Computed values

monoclinic NpBr3·6H2O (P2/c) by r2SCAN+rVV10 => net moment 0.00 μB per atom
BaCu2SiSe4 (I222) by r2SCAN+rVV10 => gap slope with pressure -112 meV/GPa, theoretical gap slope with log volume 3.59 eV, theoretical least direct gap slope with log volume 3.59 eV, hydrostatic bulk modulus 32.2 GPa
MnAl2Te4 (I-4) by r2SCAN+rVV10 => mean electron mass 1.50 electron masses
tetragonal Sn4PtCo (P4/mmm) by DFT-r2SCAN => states at the Fermi level per eV per atom of its element (Co 3d) 0.42, states at the Fermi level per eV per atom of its element (Pt 5d) 0.087, states at the Fermi level per eV per atom of its element (Sn 5s) 0.048, states at the Fermi level per eV per atom of its element (Sn 5p) 0.19
orthorhombic Pd2HoSi (Pnma) by DFT-r2SCAN => energy of formation -1.03 eV per atom
Ba2Zn4Ga3Si (P-4m2) by DFT-r2SCAN => interband ε2 (0.5 eV) 68, interband ε2 (0.75 eV) 38, interband ε2 (1 eV) 25, interband ε2 (1.25 eV) 17, interband ε2 (1.5 eV) 18, interband ε2 (2 eV) 18
C4H20MnN4Te2 (C2/c) by r2SCAN+rVV10 => nearest neighbours (N–H) 1.02 Å, nearest neighbours (H–C) 1.09 Å, nearest neighbours (N–Mn) 2.27 Å, nearest neighbours (H–Te) 2.77 Å
triclinic Ga7In5 (P1) by DFT-r2SCAN (remark: metallic, and in good metals electrons carry most of the heat) => bulk over shear modulus 3.18, longitudinal sound speed 3.12 km/s, transverse sound speed 1.47 km/s, mean sound speed 1.65 km/s, Debye temperature 175 K, minimum lattice thermal conductivity 0.43 W/(m K)
cubic InZnCu4 (F-43m) by DFT-r2SCAN => mean Bader charge (Cu) -0.19 e, mean Bader charge (Zn) 0.31 e, mean Bader charge (In) 0.46 e
orthorhombic CH3LiO3 (Pna21) by r2SCAN+rVV10 => mean electron mass 3.50 electron masses
orthorhombic PdIrCa2P2 (Pmc21) by DFT-r2SCAN => resistivity times mean free path along worst axis 31.6 ×10⁻¹⁶ Ω m²
La3NiPt2Zn3 (P-62m) by DFT-r2SCAN => unscreened plasma energy of free electrons 3.67 eV, least unscreened plasma energy over polarisations 3.13 eV, lowest plasmon 12.81 eV, plasmonic quality −ε1/ε2 at 633 nm 0.35, sunlight absorbed by an opaque piece 39 %, daylight through a 10 nm film 30 %